Calculations on the surface reaction SiH<sub>2</sub>Cl<sub>2</sub>* → SiH<sub>2</sub>Cl* + Cl* on silicon-terminated Mo<sub>3</sub>Si(110) precovered with 3.0 CO/nm² (A = 1.35 nm²) with harmonic transition-state theory on r²SCAN+rVV10//rev-vdW-DF2 (remark: the same calculation in rev-vdW-DF2 missed its lab check on clean surfaces' barriers) yield a log10 of the reverse rate constant in s⁻¹ at 300 °C, per site at unit coverages of 10.0 and a log10(s<sub>r</sub>) at 300 °C, with s<sub>r</sub> the reactive sticking coefficient without blocking by the layer of 0.0.

Calculations on the AlH(CH<sub>3</sub>)<sub>2</sub>* + CuCl* → AlH(CH<sub>3</sub>)<sub>2</sub>Cl* + Cu* reaction on the θ phase of CuAl<sub>2</sub>, (101) surface, Al/Cu-terminated with harmonic transition-state theory on optB88-vdW//rev-vdW-DF2 (remark: the same calculation in rev-vdW-DF2 missed its lab check on barriers; a bond is so stretched that an adsorbate may be little more than its pieces; further bonds break past the saddle) yield a log10 of the reverse rate constant in s⁻¹ at 300 °C, per site at unit coverages of 9.7.

Calculations on the reaction Mo(PhEt)2* → Mo(PhEt)* + PhEt* on Mo(111) (PhEt: ethylbenzene) with harmonic transition-state theory on r²SCAN+rVV10//rev-vdW-DF2 (remark: the same calculation in rev-vdW-DF2 missed its lab check on barriers) yield a log10 of the reverse rate constant in s⁻¹ at 300 °C, per site at unit coverages of -19.1 and a log10 of the reaction probability per gas-surface collision at 300 °C of 0.0.

With harmonic transition-state theory on rev-vdW-DF2, we obtain for the reaction Pt(MeCp)(CH3)3* + O* → Pt(MeCp)(CH2)(CH3)2* + OH* on Pt(111) (remark: this method missed its lab check on barriers; an adsorbate's ring lies on the surface, and has nearly left its metal) a log10 of the reverse rate constant in s⁻¹ at 300 °C, per site at unit coverages of -10.0.

With harmonic transition-state theory on optB88-vdW//rev-vdW-DF2, we obtain for the surface reaction SiH<sub>2</sub>I<sub>2</sub>* → SiHI<sub>2</sub>* + H* on silicon-terminated NbSi<sub>2</sub>(10-12) precovered with 3.9 N(CH<sub>3</sub>)<sub>2</sub>/nm² (A = 1.53 nm²) (remark: the same calculation in rev-vdW-DF2 missed its lab check on clean surfaces' barriers; the surface itself rearranges; a bond is so stretched that an adsorbate may be little more than its pieces; the layer rearranges into a higher form than its reference, and a lower one may exist; an adsorbed state may be short-lived; only an estimate, as no saddle converged) a log10 of the reverse rate constant in s⁻¹ at 300 °C, per site at unit coverages of 2.5.

With harmonic transition-state theory on rev-vdW-DF2, we obtain for the surface reaction CHN(CH)CHCHN_ads → CHN(C)CHCHN_ads + H_ads on CoSi<sub>2</sub>(110), Co/Si termination (remark: this method missed its lab check on barriers; the surface itself rearranges) a log10 of the reverse rate constant in s⁻¹ at 300 °C, per site at unit coverages of 7.4.

With harmonic transition-state theory on optB88-vdW//rev-vdW-DF2, we obtain for Si<sub>3</sub>H<sub>8</sub>(ad) → SiH<sub>3</sub>SiH<sub>2</sub>SiH<sub>2</sub>(ad) + H(ad) on Co/Si-terminated CoSi(100) precovered with CO at 3.4 × 10¹⁴ cm⁻² (A = 1.17 nm²) (remark: the same calculation in rev-vdW-DF2 missed its lab check on clean surfaces' barriers; an adsorbate has partly split) a log10 of the reverse rate constant in s⁻¹ at 300 °C, per site at unit coverages of 8.0.

Calculations on the reaction Hf(CH3OH)(MeCp)2N* → Hf(MeCp)2N* + CH3OH* on Hf/N-terminated HfN(100) with harmonic transition-state theory on optB88-vdW//rev-vdW-DF2 (remark: the same calculation in rev-vdW-DF2 missed its lab check on barriers; an adsorbate's ring lies on the surface, and has nearly left its metal) yield a log10 of the reverse rate constant in s⁻¹ at 300 °C, per site at unit coverages of 7.2.

Calculations on the reaction SiI3OH* → SiI3* + OH* on Si-terminated Mo5Si3(110) with harmonic transition-state theory on RPBE//rev-vdW-DF2 (remark: the path may rise further; only an estimate, as no saddle converged) yield a log10 of the reverse rate constant in s⁻¹ at 300 °C, per site at unit coverages of 7.7 and a log10 of the reaction probability per gas-surface collision at 300 °C of -9.8.

Calculations on cleavage of SiH<sub>2</sub>I<sub>2</sub>* into SiHI<sub>2</sub>* + H* on a tetragonal MoSi<sub>2</sub>(112) slab terminated by Si and pre-covered by 4.0 PF<sub>3</sub> per nm² (A = 1.24 nm²) with harmonic transition-state theory on r²SCAN+rVV10//rev-vdW-DF2 (remark: the same calculation in rev-vdW-DF2 missed its lab check on clean surfaces' barriers; the surface itself rearranges; the layer rearranges into a lower form than its reference; an adsorbed state may be short-lived; the layer has a lower arrangement that the search missed; the search may have missed a lower arrangement of the layer; only an estimate, as no saddle converged; may be too fast, as any rise to the separated fragments isn't counted) yield a log10 of the reverse rate constant in s⁻¹ at 300 °C, per site at unit coverages of -7.0.

Calculations on SiH<sub>2</sub>F<sub>2</sub>* dissociation to SiHF<sub>2</sub>* + H* at the (211) surface of rhodium with harmonic transition-state theory on r²SCAN+rVV10//rev-vdW-DF2 (remark: the same calculation in rev-vdW-DF2 missed its lab check on barriers; it probably has a faster way to split; no saddle, as the path falls straight to the products; the slab's lower magnetic state isn't used; a reactant or product has no intact minimum; further bonds break past the saddle) yield a log10 of the reverse rate constant in s⁻¹ at 300 °C, per site at unit coverages of 13.1.

With harmonic transition-state theory on rev-vdW-DF2, we obtain for IrH(PF<sub>3</sub>)<sub>4</sub>* → Ir(PF<sub>3</sub>)<sub>4</sub>* + H* on Ir(111) precovered with 5.0 O/nm² (A = 1.61 nm²) (remark: this method missed its lab check on clean surfaces' barriers; a pose with a barely broken bond is lower; an adsorbed state may be short-lived; the saddle is mainly another motion than the bond's breaking) a log10 of the reverse rate constant in s⁻¹ at 300 °C, per site at unit coverages of 10.8.

Calculations on the reaction SiH4* + Cl* → SiH3* + HCl* on Si-terminated IrSi(011) (axes b < a < c) precovered with 8.9 Cl per nm² (1.57 nm² cell) with harmonic transition-state theory on r²SCAN+rVV10//rev-vdW-DF2 (remark: the same calculation in rev-vdW-DF2 missed its lab check on clean surfaces' barriers; DFT didn't follow the whole path; may be too fast, as any rise to the separated fragments isn't counted) yield a log10 of the reverse rate constant in s⁻¹ at 300 °C, per site at unit coverages of -2.4.

With harmonic transition-state theory on rev-vdW-DF2, we obtain for the dissociation step *HCOOH → *HCO + *OH on O/Ru(10-15) with 8.9 O atoms per nm² already on the surface (A = 1.35 nm²) (remark: this method missed its lab check on clean surfaces' barriers; the layer rearranges into a higher form than its reference, and a lower one may exist; the barrier may be too high, as the path starts above the reactants' lowest state; the search may have missed a lower arrangement of the layer) a log10 of the reverse rate constant in s⁻¹ at 300 °C, per site at unit coverages of 3.7.

Calculations on Mo(NH<sub>3</sub>)(PF<sub>3</sub>)(ad) → Mo(NH<sub>2</sub>)(PF<sub>3</sub>)(ad) + H(ad) on β-Mo<sub>2</sub>N(001) (Mo/N-terminated) with harmonic transition-state theory on r²SCAN+rVV10//rev-vdW-DF2 (remark: the same calculation in rev-vdW-DF2 missed its lab check on barriers) yield a log10 of the reverse rate constant in s⁻¹ at 300 °C, per site at unit coverages of -4.8.

Calculations on the reaction SiHCl<sub>3</sub>* → SiHCl<sub>2</sub>* + Cl* on Ru/Si-terminated CsCl-type RuSi(110) precovered with 7.2 Cl per nm² (A = 0.97 nm²) with harmonic transition-state theory on r²SCAN+rVV10//rev-vdW-DF2 (remark: the same calculation in rev-vdW-DF2 missed its lab check on clean surfaces' barriers; the layer rearranges into a higher form than its reference, and a lower one may exist; an adsorbed state may be short-lived; the surface itself rearranges; DFT didn't follow the whole path) yield a log10 of the reverse rate constant in s⁻¹ at 300 °C, per site at unit coverages of 1.1.

With harmonic transition-state theory on optB88-vdW//rev-vdW-DF2, we obtain for the reaction Ru(cyclo[C(CH2CH2)CHCHCHCH])(EtCp)* → Ru(EtCp)* + cyclo[C(CH2CH2)CHCHCHCH]* on Al/Ru-terminated RuAl(110) (remark: the same calculation in rev-vdW-DF2 missed its lab check on barriers) a log10 of the reverse rate constant in s⁻¹ at 300 °C, per site at unit coverages of 2.1.

With harmonic transition-state theory on RPBE//rev-vdW-DF2, we obtain for chlorine transfer from SiH<sub>2</sub>Cl<sub>2</sub>* to the Sc/Si-terminated ScSi(010) surface (c < a < b axis convention) to give SiH<sub>2</sub>Cl* and Cl* (remark: it probably has a faster way to split; no saddle was found on the path) a log10 of the reverse rate constant in s⁻¹ at 300 °C, per site at unit coverages of 6.2.

With harmonic transition-state theory on rev-vdW-DF2, we obtain for adsorbed HI splitting into H* and I* on the Al/Rh-terminated RhAl (110) facet precovered with 4.9 I per nm² (A = 1.01 nm²) (remark: this method missed its lab check on clean surfaces' barriers; a lower path, on which other bonds change too, may exist) a log10 of the reverse rate constant in s⁻¹ at 300 °C, per site at unit coverages of 1.3 and a log10(s<sub>r</sub>) at 300 °C, with s<sub>r</sub> the reactive sticking coefficient without blocking by the layer of -2.3.

With harmonic transition-state theory on rev-vdW-DF2, we obtain for the reaction Si2H6* → 2 SiH3* on Si-terminated PtSi(011) (axes b < a < c) precovered with 5.1 F per nm² (A = 1.58 nm²) (remark: this method missed its lab check on clean surfaces' barriers; only an estimate, as no saddle converged) a log10 of the reverse rate constant in s⁻¹ at 300 °C, per site at unit coverages of -6.8 and a log10(s<sub>r</sub>) at 300 °C, with s<sub>r</sub> the reactive sticking coefficient without blocking by the layer of -17.0.

With harmonic transition-state theory on RPBE//rev-vdW-DF2, we obtain for the reaction SiH3CH3* → SiH2CH3* + H* on Ni/Si-terminated NiSi(111) precovered with 0.6 iPr-dad per nm² (1.54 nm² cell, iPr-dad: 1,4-diisopropyl-1,4-diazabutadiene) (remark: the saddle is mainly another motion than the bond's breaking) a log10 of the reverse rate constant in s⁻¹ at 300 °C, per site at unit coverages of 0.2 and a log10(s<sub>r</sub>) at 300 °C, with s<sub>r</sub> the reactive sticking coefficient without blocking by the layer of -8.1.

With harmonic transition-state theory on RPBE//rev-vdW-DF2, we obtain for the reaction Si(CH3)3(OCH(CH2N(CH3)2)(CH3))* → Si(CH3)2(OCH(CH2N(CH3)2)(CH3))* + CH3* on Ni(111) a log10 of the reverse rate constant in s⁻¹ at 300 °C, per site at unit coverages of -4.2 and a log10 of the reaction probability per gas-surface collision at 300 °C of -31.3.

With harmonic transition-state theory on RPBE//rev-vdW-DF2, we obtain for the reaction SiHCl3* → SiHCl2* + Cl* on Ni-terminated δ-Ni2Si(100) (axes b < a < c) precovered with 2.9 CH2CHCH2 per nm² (1.05 nm² cell) (remark: the barrier may be too high, as the path starts above the reactants' lowest state; the layer rearranges into a higher form than its reference, and a lower one may exist) a log10 of the reverse rate constant in s⁻¹ at 300 °C, per site at unit coverages of 5.4 and a log10(s<sub>r</sub>) at 300 °C, with s<sub>r</sub> the reactive sticking coefficient without blocking by the layer of -15.5.